## GeZr3O8 (Pmmm)
vdW-DF-cx results
remark: doubtful
hole effective mass (harmonic mean over directions): 1.040 mₑ

## GaAlP2 (R3m), +3.6% shear strain between [0001] and [1-100]
GGA-PBE results
electron effective mass m*: 0.28 mₑ

## Hf3Zr2C2N3 (R3m), +1.6% biaxial strain in the (0001) plane
r²SCAN results
density of states within about 0.2 eV of the Fermi energy: 0.234 states/eV per atom

## HfZrN2 (C2/m), on the lattice of HfTiN2
GGA-PBEsol results
calculated E_gap: 0.0 eV